formula & space group & case & theory & remark & result \\
\hline
PbSSeSn & R3m & - & PET-OMAD-S (machine-learned potential) & - & C$_{44}$ 44.63 GPa; VRH Poisson's ratio 0.298; v$_L$ (polycrystal) 3.497 km s⁻¹; S-wave velocity of the polycrystalline material 1.877 km s⁻¹; Debye temperature from elastic wave velocities 210.7 K \\
AlB2-type YB2 & P6/mmm & (11-20) surface, 6.5 Å film & PET-MAD-S 1.6 (machine-learned potential) & - & surface energy per unit area 1.96 J/m² \\
Co$_2$Ge$_2$Y & I4/mmm & As$_{\mathrm{Ge}}$ defect, 1 in every 10 substituted & DFT-r2SCAN & doubtful: the average over energy may be far from the value at the Fermi level itself, and can even change the other way & DOS near E$_F$ (about ±0.4 eV) 0.603 states/eV per atom \\
CdHgTe$_3$Zn(010) slab & Imm2 & 6.9 Å slab & PET-MAD-S 1.6 (machine-learned potential) & - & surface energy per unit area 0.30 J/m² \\